Simulation summary

| compound | symmetry | case | theory | remark | result |
|---|---|---|---|---|---|
| CuCdAlS₃ | Cm, no. 8 | - | DFT-PBEsol | doubtful | harmonic mean of the directional hole effective masses 0.451 m0 |
| Na3AlAsP | C2/m | - | DFT (r2SCAN) | - | ρ 2.409 g/cc; mean nearest-neighbour distance 2.664 Å; a-axis length 15.00 Å; b lattice parameter 6.089 Å; lattice constant c 6.822 Å; angle between the a and c axes of the conventional cell 116.7 degrees |
| Mg2SiO4 | P-3m1 | +3.6% uniaxial strain along [11-20] | vdW-DF2 | - | strain energy 4.607 meV per atom; σ (uniaxial, tension positive) 3.740 GPa |
| SiGe₃ | R3m, no. 160 | - | r²SCAN50 | - | V/N 21 Å^3/atom |
| PdIn | R-3m, no. 166 | - | DFT (r2SCAN) | - | bulk resistivity × MFP, basal plane 11.64 10⁻¹⁶ Ω m²; (ρλ)_c 7.811 10⁻¹⁶ Ω m²; energy difference ΔE with respect to the P213 phase 146.8 meV per atom |
| GaAlB₂Sb₄ | Pmm2, no. 25 | +2% biaxial strain in the (001) plane | hybrid DFT (HSE06) | - | calculated band gap Eg 0.5 eV |
| WTe₂ | R3m, no. 160 | - | rVV10 | - | V/N 27 Å^3/atom |
| Ta₂MnFeRu₄ | I4/mmm, no. 139 | - | DFT-PBEsol | - | ρ 12.83 g/cc; mean nearest-neighbour distance 2.643 Å; a-axis length 5.987 Å; lattice constant c 6.332 Å; average nearest-neighbor distance around Mn (CN = 8) 2.643 Å; average nearest-neighbor distance around Fe (CN = 8) 2.643 Å |